DFT results

Formula  Symmetry  System  Functional  Result
ScHo2K3Te6  #12  -  r²SCAN+rVV10  hole mass (along a) 0.35 m_e; hole mass (along b) 0.35 m_e; hole mass (normal to the ab plane) 2.4 m_e
PdGaF6  P-1  -  r2SCAN  elastic constant (C24) -26.8 GPa; elastic constant (C25) 10.9 GPa; elastic constant (C26) -5.1 GPa; elastic constant (C34) 5.7 GPa; elastic constant (C35) -6.0 GPa; elastic constant (C36) -6.1 GPa
Zr2Sc3CaN6  #12  -  r2SCAN  nearest neighbours (Zr–N) 2.19 Å; nearest neighbours (Sc–N) 2.21 Å; nearest neighbours (Ca–N) 2.38 Å
MgY2Te4  #12  -  r²SCAN+rVV10  hole mass (along a) 0.36 m_e; hole mass (normal to the ab plane) 0.64 m_e; hole mass (along b) 1.1 m_e
AuPd2Ba5  #140  -  r2SCAN  absorption of a small sphere in water (400 to 700 nm) 32 μm²/μm³; absorption of a small sphere in water (700 to 1350 nm) 7.4 μm²/μm³
BiSn3Rh4Ba2  #115  Mössbauer hyperfine parameters of 119Sn  r2SCAN  mean isomer shift against CaSnO3 or SnO2 1.85 mm/s
C10H24N2O4  #12  -  r²SCAN+rVV10  calculated band gap 4.1 eV
La2NbO5  Pnma  -  r2SCAN  magnetisation 0.091 T; spin polarisation at Fermi level 100 %
Fe2Pt  Fd-3m  -  r2SCAN  reflectance (450 nm) 57 %; reflectance (550 nm) 53 %; reflectance (633 nm) 54 %; reflectance (650 nm) 55 %
Pd2Mg10Sr  #69  -  r2SCAN  resistivity times mean free path along worst axis 18.0 ×10⁻¹⁶ Ω m²
ScIrZn  P-62m  -  r2SCAN  states at the Fermi level per eV per atom of its element (Sc 3d) 0.80; states at the Fermi level per eV per atom of its element (Ir 5d) 0.34; states at the Fermi level per eV per atom of its element (Zn 3d) 0.010
AlLu  #57  -  r2SCAN  width of hyperbolic range 0.00 eV; mean interband ε2 from 800 to 2500 nm 44
Al2Ni4TiHf  #123  -  r2SCAN  interband ε2 (0.5 eV) 45; interband ε2 (0.75 eV) 49; interband ε2 (1 eV) 26; interband ε2 (1.25 eV) 13; interband ε2 (1.5 eV) 9.6; interband ε2 (2 eV) 12
Ce2PaS6  Immm  -  r2SCAN  plasma frequency 0.72 eV; rms Fermi velocity 0.85 ×10⁵ m/s; resistivity times mean free path 84.3 ×10⁻¹⁶ Ω m²; lowest plasma frequency 0.03 eV; highest plasma frequency 1.06 eV; resistivity times mean free path along best axis 39.3 ×10⁻¹⁶ Ω m²
NpYLiS4  #74  Mössbauer hyperfine parameters of 237Np  r²SCAN+rVV10  isomer shift against NpAl2 (Np) -4 mm/s
Ba3Ti2O7  Fmm2  -  r2SCAN  hole mass (along a) 4.0 m_e; hole mass (along c) 4.1 m_e; hole mass (along b) 9.6 m_e
PtAsS  #198  -  r2SCAN  electrons per atom (filled shells, S 3p) 4.4; band centre from the Fermi level (filled shells, S 3p) -5.11 eV
MnY3B7  #63  -  r2SCAN  bulk modulus 164 GPa
HfCs2Cl4F2  #12  -  r²SCAN+rVV10  electrons per atom (filled shells, F 2p) 5.6; band centre from the valence band top (filled shells, F 2p) -2.91 eV
C11H18N2O3S2  P-1  -  r²SCAN+rVV10 shifted to the HSE06 gap  refractive index at 589 nm (at 49° from c) 1.61; refractive index at 589 nm (at 42° from c) 1.77; refractive index at 589 nm (at 24° from a) 1.88
RbAlW2O8 (rubidium aluminum tungstate)  #164  -  r2SCAN  electrons per atom (filled shells, Rb 4p) 6.0; band centre from the valence band top (filled shells, Rb 4p) -7.99 eV; electrons per atom (filled shells, Al 3p) 0.6; band centre from the valence band top (filled shells, Al 3p) -4.50 eV; electrons per atom (filled shells, W 5d) 3.2; band centre from the valence band top (filled shells, W 5d) -3.54 eV
Na7O2BrCl2  #139  -  r2SCAN  energy of formation -1.7 eV/atom
Zr2AgTeO8  #12  -  r2SCAN  nearest neighbours (Te–O) 1.90 Å; nearest neighbours (Zr–O) 2.05 Å; nearest neighbours (Ag–O) 2.09 Å
Zn4Rh5Ni  #123  -  r²SCAN + SOC  magnetic anisotropy constant -0.36 MJ/m³; magnetic anisotropy energy -0.098 meV per magnetic atom; spin magnetisation 0.22 T
Sc2Ag2Zn15  R-3m  -  r2SCAN  unscreened plasma energy of free electrons 4.25 eV; least unscreened plasma energy over polarisations 3.85 eV; lowest plasmon 12.18 eV; plasmonic quality −ε1/ε2 at 633 nm 0.03; sunlight absorbed by an opaque piece 35 %; daylight through a 10 nm film 21 %
Ca2Al  Pnma  -  r2SCAN  reflectance (450 nm) 59 %; reflectance (550 nm) 60 %; reflectance (633 nm) 57 %; reflectance (650 nm) 58 %
Al6Ga12V  #148  -  r2SCAN  plasma frequency 4.31 eV; rms Fermi velocity 7.02 ×10⁵ m/s; resistivity times mean free path 19.6 ×10⁻¹⁶ Ω m²; lowest plasma frequency 4.28 eV; highest plasma frequency 4.36 eV; resistivity times mean free path along best axis 19.2 ×10⁻¹⁶ Ω m²
VU3Rb3S8  #166  -  r²SCAN+rVV10  states at the Fermi level 0.24 per eV per atom
CuLuS2  #62  -  HSE06  calculated least direct gap 2.78 eV; calculated band gap with spin-orbit coupling 2.70 eV
AlAuCu2  #123  -  r2SCAN  quadrupole coupling size (Al) 0.522 MHz; highest NQR line (Al) 0.157 MHz
AgFr4Br3  #65  -  r²SCAN+rVV10  electron mass (along a) 0.39 m_e; electron mass (along c) 0.47 m_e; electron mass (along b) 1.4 m_e
Nb3W2Mo2  R-3m  -  r2SCAN  states at Fermi level with spin-orbit coupling 0.47 per eV per atom